Simulation summary

Compound	Symmetry	System	Functional	Remark	Result
Si28B24N54C8H10 model of amorphous SiBCN with 8 at.% hydrogen	-	reaction Si-C + HF → Si-F + H-C of one molecule with one Si-C bond, one site chosen for a low TS energy: bond length 1.82 Å, Si under attack bound to 3 N and 1 C, departing C bound to 1 B and 2 Si at 106° and 133° from the bond	transition-state theory on r2SCAN+rVV10	not checked against measurements; the glass is a bond-switching model; other bonds change too; the attacked bond doesn't fully break; no tunnelling or back reaction	log10 of the prefactor in s⁻¹ (including the zero-point term, 25 °C) 13.1; log10 of the prefactor in s⁻¹ (including the zero-point term, 400 °C) 12.7; log10 of the prefactor in s⁻¹ (including the zero-point term, 900 °C) 12.5
TiSi	Pnma	O trapped at a vacancy of Si, O next to 5 Ti	r2SCAN	rough, from a coarse k-mesh	relaxation volume -4.2 Å³
gas-phase dissociation tBuSH → tBu + SH	-	parent molecule: tert-butanethiol	ωB97M-V//ωB97X-D3(BJ)	not checked against measurements	bond dissociation energy at 0 K 3.04 eV
reaction O2* → 2 O* on Ru(0001) precovered with 1.3 chd per nm²	-	1.59 nm² cell, chd: 1,3-cyclohexadiene	r2SCAN+rVV10//rev-vdW-DF2	not checked against measurements; an adsorbed state may be short-lived; the search may have missed a lower arrangement of the layer	reaction energy (each species adsorbed separately) -4.05 eV